1. the gas-phase protolysis YCl3 + (CH3)2NNH2 → Y(CH3N(CH3)NH)Cl2 + HCl: collision-limit rate theory on ωB97M-V//ωB97X-D3(BJ) (remark: this method missed its lab check on rates; no saddle was found, and the real rate may be far lower; the pair may be trapped as a complex) upper bound on log10(reaction probability per collision) at 100 °C (high-pressure limit) -6.6, upper bound on log10(reaction probability per collision) at 200 °C (high-pressure limit) -5.5, upper bound on log10(reaction probability per collision) at 300 °C (high-pressure limit) -4.7, upper bound on log10(reaction probability per collision) at 400 °C (high-pressure limit) -4.2
2. gas-phase ligand-exchange reaction InHCl₂ + BH₃ → InH₂Cl + BH₂Cl: collision-limit rate theory on ωB97M-V//ωB97X-D3(BJ) (remark: not checked against measurements; no saddle was found, and the real rate may be far lower) upper bound on log10(reaction probability per collision) at 100 °C (high-pressure limit) -0.7, upper bound on log10(reaction probability per collision) at 200 °C (high-pressure limit) -0.6, upper bound on log10(reaction probability per collision) at 300 °C (high-pressure limit) -0.5, upper bound on log10(reaction probability per collision) at 400 °C (high-pressure limit) -0.4
3. gas-phase reaction of ZnCl₂ with CH₃CH(CH₃)OH giving Zn(CH₃CH(CH₃)O)Cl and HCl: collision-limit rate theory on ωB97M-V//ωB97X-D3(BJ) (remark: this method missed its lab check on rates; no saddle was found, and the real rate may be far lower) upper bound on log10(reaction probability per collision) at 100 °C (high-pressure limit) -12.5, upper bound on log10(reaction probability per collision) at 200 °C (high-pressure limit) -10.0, upper bound on log10(reaction probability per collision) at 300 °C (high-pressure limit) -8.4, upper bound on log10(reaction probability per collision) at 400 °C (high-pressure limit) -7.3
4. gas-phase oxidative addition CoCp(CO) + HBr → CoHCpBr(CO): collision-limit rate theory on ωB97M-V//ωB97X-D3(BJ) (remark: this method missed its lab check on rates; no saddle was found, and the real rate may be far lower; a species has a lower, rearranged form; needs a change of spin, so may be far slower; another path, which needs no crossing of spins, may set the rate; may be far slower at low pressure) log10 of an upper bound on the reaction probability per collision (400 °C, singlet path, high-pressure limit) -0.1